Computed values

α-cristobalite SiO2(101) with 4.9 single silanols per nm², reaction O-Sb(OEt)2* + H2O + H2O → O-Sb(OH)(OEt)* + EtOH + H2O (co-reactant's ligand exchange; following O-H* + Sb(OEt)3 → O-Sb(OEt)2* + EtOH; the grafted Sb is bonded to one O of the surface), 1.63 nm² cell by RPBE//r²SCAN+rVV10 (remark: not checked against measurements) -> binding energy of both co-adsorbed molecules before reaction, negative if bound -0.64 eV, E_rxn (separated products vs. separated reactants) -0.07 eV, energy of the separated products relative to the separated reactants, at the best site found -0.16 eV, energy of the adsorbed products relative to the separated reactants, before desorption 0.27 eV, total E_des of the two product gases -0.34 eV
Cl/NH-terminated β-Si₃N₄(0001) (6.0 Cl/nm², 6.0 NH/nm²), etch step (*N)2(*NH)SiCl + HCl(g) + H2O(g) → (*N)(*NH)SiCl2 + *NH + H2O(g) (HCl breaking the Si-N back bond (to *N), with H2O as the proton's relay), 1.50 nm² surface cell by r²SCAN+rVV10 (remark: not checked against measurements) -> energy of co-adsorption of both molecules prior to reaction (exothermic negative) -0.61 eV, ΔE_r for the most favorable site identified (isolated reactants → isolated products) 0.95 eV
Si(100)-(2×1) passivated with one H per dimer atom (two per dimer), etch step (*Ge)(*Si)(*SiH)SiF + HF(g) + H2O(g) → (*Ge)(*Si)SiF2 + *SiH2 + H2O(g) (HF breaking the Si-Si dimer bond, with H2O as the proton's relay; Ge in place of one of the site's Si neighbours), 1.18 nm² surface cell by RPBE//r²SCAN+rVV10 (remark: not checked against measurements) -> E_ads of both molecules together before reaction (negative if bound) -0.06 eV
OH/H-terminated GaAs(110) (OH on every top Ga, H on every top As), etch step *Ga + *AsH + HCl(g) + H2O(g) → *Ga-Cl + *AsH-H + H2O(g) (HCl splitting its H-Cl bond over Ga and AsH, with H2O as the proton's relay), 1.35 nm² surface cell by rev-vdW-DF2//r²SCAN+rVV10 (remark: not checked against measurements; the surface is metastable, as it has a lower form) -> E_ads of both molecules together before reaction (negative if bound) -1.10 eV, reaction energy at infinite separation of both reactants and products -0.01 eV
amorphous Si₂N₂O with surface concentrations [NH₂] = 1.7 nm⁻², [OH] = 3.4 nm⁻² and [NH] = 3.4 nm⁻², etch step (*N)(*O)2Si(NH2) + HF(g) + H2O(g) → (*N)(*O)2SiF + H2O(g) + NH3(g) (HF replacing NH2, with H2O as the proton's relay), fourfold-coordinated Si, initially 1.63/1.64 Å from its O neighbors and 1.71/1.72 Å from its N neighbors, 1.71 Å bond dissociates, 1.18 nm² simulation cell by HSE06-D3(BJ)//r²SCAN+rVV10 (remark: not checked against measurements; one patch of a glass that a learned potential made; one site of one small amorphous model; the surface is metastable, as it has a lower form) -> energy of co-adsorption of both molecules prior to reaction (exothermic negative) -1.58 eV